Calculated properties

Ag2NiSn (#225) was studied in PET-OMat-S (machine-learned potential), where its lowest optical phonon at the zone centre (negative if imaginary) equals 94.71 cm⁻¹. Within PET-MAD-S 1.6 (machine-learned potential), CuBaGaF6 (#149) is found to have a lowest optical phonon at the zone centre (negative if imaginary) of -35.18 cm⁻¹. ordered Ti0.2Zr0.8N (#71) was studied in SevenNet-0 (machine-learned potential), where its lowest optical phonon at the zone centre (negative if imaginary) equals 111.0 cm⁻¹. Within r²SCAN, wurtzite BP (#186) is found to have a lowest optical phonon at the zone centre (negative if imaginary) of 224.5 cm⁻¹. BeS2 (#66) (+1.5% biaxial strain in the (001) plane) was studied in GGA-PBEsol, where its lowest optical phonon at the zone centre (negative if imaginary) equals 124.8 cm⁻¹. Within CHGNet 0.3.0+D3(BJ) (machine-learned potential), ZrSe2 (#164) (-4.5% uniaxial strain along [11-20]) is found to have a lowest optical phonon at the zone centre (negative if imaginary) of 86.41 cm⁻¹. Within vdW-DF-cx, Zn2NCl (P3m1) is found to have a lowest optical phonon at the zone centre (negative if imaginary) of 89.41 cm⁻¹. SrCd2As2 (#164) (+1% uniaxial strain along [1-100]) was studied in GGA-PBEsol, where its lowest optical phonon at the zone centre (negative if imaginary) equals 60.79 cm⁻¹. TiMoN (P3m1) was studied in GGA-PBEsol, where its lowest optical phonon at the zone centre (negative if imaginary) equals 199.3 cm⁻¹. hexagonal PtSn was studied in PET-OMAD-S (machine-learned potential), where its lowest optical phonon at the zone centre (negative if imaginary) equals 79.42 cm⁻¹. Within PET-MAD-S 1.6 (machine-learned potential), AgSn3 (#221) is found to have a lowest optical phonon at the zone centre (negative if imaginary) of -33.21 cm⁻¹. CaMg2Bi2 (#164) (-0.5% biaxial strain in the (0001) plane) was studied in PBE+D3(BJ), where its lowest optical phonon at the zone centre (negative if imaginary) equals 62.05 cm⁻¹. WRe2 (#69) was studied in PET-OMat-S (machine-learned potential), where its lowest optical phonon at the zone centre (negative if imaginary) equals -91.22 cm⁻¹. ordered AlP0.5As0.5 (#6) (on the lattice of Ga2PAs) was studied in GGA-PBEsol, where its lowest optical phonon at the zone centre (negative if imaginary) equals 67.56 cm⁻¹. Hf2TiC2N (P3m1) was studied in PET-MAD-S 1.6 (machine-learned potential), where its lowest optical phonon at the zone centre (negative if imaginary) equals 108.7 cm⁻¹. MgSiAs2 (Pna21) was studied in GGA-PBEsol, where its lowest optical phonon at the zone centre (negative if imaginary) equals 56.14 cm⁻¹, its mean electronic relative permittivity equals 10.18 and its long-wavelength refractive index (mean over directions) equals 3.190. Within GGA-PBEsol, WC-type VC is found to have a lowest optical phonon at the zone centre (negative if imaginary) of 518.6 cm⁻¹. Within r²SCAN, ZnTe (P63mc) is found to have a lowest optical phonon at the zone centre (negative if imaginary) of 35.51 cm⁻¹. Within SevenNet-l3i5 (machine-learned potential), Pb2ZrHfO6 (#99) is found to have a lowest optical phonon at the zone centre (negative if imaginary) of -48.93 cm⁻¹. Within GGA-PBEsol, Na2CaOF2 (#123) is found to have a lowest optical phonon at the zone centre (negative if imaginary) of 107.2 cm⁻¹, a mean electronic relative permittivity of 2.309, a long-wavelength refractive index (mean over directions) of 1.519 and a birefringence (extraordinary less ordinary index) of 0.054. Within rev-vdW-DF2, NiAl2 (#164) (-2.4% uniaxial strain along [0001], other dimensions held) is found to have a lowest optical phonon at the zone centre (negative if imaginary) of 180.1 cm⁻¹. Within MACE-MPA-0 (machine-learned potential), ordered Sn0.2Ge0.8Se (#139) is found to have a lowest optical phonon at the zone centre (negative if imaginary) of -60.58 cm⁻¹. Within GGA-PBEsol, BiSc3N4 (C2/m) is found to have a lowest optical phonon at the zone centre (negative if imaginary) of 99.48 cm⁻¹. InB3Al2N6 (#156) was studied in PET-OMAD-S (machine-learned potential), where its lowest optical phonon at the zone centre (negative if imaginary) equals 83.15 cm⁻¹. Within PET-MAD-S 1.6 (machine-learned potential), Pt4GePb (P-6m2) is found to have a lowest optical phonon at the zone centre (negative if imaginary) of -70.14 cm⁻¹. BiNbO4 (#65) was studied in SevenNet-l3i5 (machine-learned potential), where its lowest optical phonon at the zone centre (negative if imaginary) equals -153.5 cm⁻¹. spinel CdIn2O4 was studied in GGA-PBE, where its lowest optical phonon at the zone centre (negative if imaginary) equals 83.05 cm⁻¹. Within MACE-MPA-0 (machine-learned potential), Cs2AgInCl6 double perovskite (#225) is found to have a lowest optical phonon at the zone centre (negative if imaginary) of 21.58 cm⁻¹. Within PET-OMat-S (machine-learned potential), InLiZnS2 (#119) is found to have a lowest optical phonon at the zone centre (negative if imaginary) of -30.20 cm⁻¹. Within r2SCAN+D3(BJ)-ATM, ordered Mg0.25Zn0.75O (#156) (+2.4% biaxial strain in the (0001) plane) is found to have a lowest optical phonon at the zone centre (negative if imaginary) of 80.56 cm⁻¹, a mean electronic relative permittivity of 3.870 and a long-wavelength refractive index (mean over directions) of 1.967. Within GGA-PBEsol, BaPbHf2O6 (#25) is found to have a lowest optical phonon at the zone centre (negative if imaginary) of 35.28 cm⁻¹, a mean electronic relative permittivity of 5.329 and a long-wavelength refractive index (mean over directions) of 2.309. dhcp Pd (P63/mmc) was studied in GGA-PBE, where its lowest optical phonon at the zone centre (negative if imaginary) equals 50.30 cm⁻¹.